{"compound": "AuCd-type MoPt", "system": "under biaxial strain of -2.4% in the (010) plane, other dimensions fixed", "method": "HSE06", "lowest optical phonon at the zone centre (negative if imaginary) [cm⁻¹]": 106.6}
{"compound": "Au3GaAlSb5", "space_group": "R3m", "system": "on the lattice of In3GaAlSb5", "method": "PET-OMAD-S (machine-learned potential)", "lowest optical phonon at the zone centre (negative if imaginary) [cm⁻¹]": 25.00}
{"compound": "AuBiTe2", "space_group": "R-3m, no. 166", "method": "PBEsol", "lowest optical phonon at the zone centre (negative if imaginary) [cm⁻¹]": 64.19}
{"compound": "strontium hafnate (SrHfO3)", "space_group": "Cmcm, no. 63", "system": "under biaxial strain of -2% in the (001) plane", "method": "r2SCAN", "lowest optical phonon at the zone centre (negative if imaginary) [cm⁻¹]": -72.77, "mean electronic relative permittivity": 4.097, "long-wavelength refractive index (mean over directions)": 2.024}
{"compound": "H2Mg2O3", "space_group": "P-3m1, no. 164", "method": "BEEF-vdW", "lowest optical phonon at the zone centre (negative if imaginary) [cm⁻¹]": 134.0}
{"compound": "RbKNaP", "space_group": "F-43m, no. 216", "method": "LDA", "lowest optical phonon at the zone centre (negative if imaginary) [cm⁻¹]": 96.70}
{"compound": "SiCl3", "space_group": "R-3, no. 148", "system": "under an applied pressure of 2 GPa", "method": "LDA", "lowest optical phonon at the zone centre (negative if imaginary) [cm⁻¹]": 55.97}
{"compound": "Hf4PtCo", "space_group": "P4/mmm, no. 123", "method": "HSE06", "lowest optical phonon at the zone centre (negative if imaginary) [cm⁻¹]": 61.47}